Simulation summary

formula & space group & case & method & remark & result & experiment \\
\hline
Nb3CrN4 & Imm2 & - & optB88-vdW & - & electronic DOS g(E$_F$) 0.363 states/eV per atom & - \\
ZrN & Fm-3m & on the lattice of NbN & PW91 & doubtful & electronic DOS g(E$_F$) 0.305 states/eV per atom; avg. Fermi velocity v$_F$ 11.00 10⁵ m/s & - \\
PtNi3Al4 & P4/mmm & +1.6% biaxial strain in the (001) plane & DFT (PBE) & - & electronic DOS g(E$_F$) 0.410 states/eV per atom; avg. in-plane stress (+ = tension) 1.055 GPa & - \\
tetragonal Ti$_2$CN & P4/mmm & uniaxial strain ∥ [100]: +2% & DFT (PBE) & - & electronic DOS g(E$_F$) 0.325 states/eV per atom; avg. Fermi velocity v$_F$ 5.876 10⁵ m/s; strain energy 5.603 meV/atom; uniaxial tensile stress (negative in compression) 8.848 GPa & - \\
Nb2S5 & I4/mmm & - & GFN1-xTB (tight binding) & - & electronic DOS g(E$_F$) 0.738 states/eV per atom; arithmetic mean of the Voigt and Reuss shear moduli 12.49 GPa; polycrystalline Young's modulus (Hill) 34.75 GPa; polycrystalline Poisson's ratio ν (Hill average) 0.391; polycrystalline longitudinal elastic wave velocity v$_l$ 5.257 km/s; polycrystalline transverse sound velocity 2.226 km/s & - \\
hexagonal ordered Si$_{0.5}$Ge$_{0.5}$ & P6$_3$/mmc & P = 4.5 GPa & DFT (PBE) & - & electronic DOS g(E$_F$) 0.331 states/eV per atom & - \\
tetragonal TiNbO$_4$ & I$\bar{4}$m2 & P = 2.5 GPa & DFT (PBEsol) & - & electronic DOS g(E$_F$) 0.600 states/eV per atom; electron spin polarization in an energy window around E$_F$ 49.41 %; largest local magnetic moment (spin contribution) 0.342 μ_B & - \\
cubic MnTe & Fm$\bar{3}$m & (111) in-plane biaxial strain of +1.5% & DFT (PBE) & not the ground state & electronic DOS g(E$_F$) 0.721 states/eV per atom; avg. Fermi velocity v$_F$ 5.220 10⁵ m/s; electron spin polarization in an energy window around E$_F$ -33.38 %; largest local magnetic moment (spin contribution) 4.040 μ_B; avg. in-plane stress (+ = tension) 1.265 GPa & unstrained MnTe (NiAs type, P63/mmc): ordered moment 5 μB (for Mn) \\
GeInSbTe4 & - & sheet & DFT (PBE) & - & electronic DOS g(E$_F$) 0.346 states/eV per atom; average in-plane Young's modulus of the sheet 56.99 N/m & - \\
orthorhombic ordered Hf$_{0.5}$Ti$_{0.5}$N & Pmmn & under +1.2% shear between [010] and [001] & DFT (PBE) & - & electronic DOS g(E$_F$) 0.303 states/eV per atom; strain energy 0.417 meV/atom; stress in shear 1.049 GPa & - \\
rhombohedral SrSc$_2$NbO$_6$ & R32 & P = 6 GPa & BLYP & - & electronic DOS g(E$_F$) 0.642 states/eV per atom & - \\
orthorhombic InGaAsN & I2$_1$2$_1$2$_1$ & - & TPSS & - & electronic DOS g(E$_F$) 0.009 states/eV per atom & - \\
rhombohedral V$_2$CO & R$\bar{3}$m & - & WC & - & electronic DOS g(E$_F$) 0.513 states/eV per atom; avg. Fermi velocity v$_F$ 4.247 10⁵ m/s & - \\
VWC2 & P-6m2 & - & r2SCAN meta-GGA & - & electronic DOS g(E$_F$) 0.506 states/eV per atom; avg. Fermi velocity v$_F$ 4.935 10⁵ m/s & - \\
orthorhombic ordered Ta$_{0.5}$Nb$_{0.5}$ & Cmmm & at the lattice parameters of TaMo & DFT (PBEsol) & - & electronic DOS g(E$_F$) 1.325 states/eV per atom; avg. Fermi velocity v$_F$ 5.606 10⁵ m/s & - \\
monoclinic TaWCN & Cm & uniaxial strain ∥ [010]: +4.5% & DFT (PBEsol) & - & electronic DOS g(E$_F$) 0.096 states/eV per atom; strain energy 35.51 meV/atom; uniaxial tensile stress (negative in compression) 23.21 GPa & - \\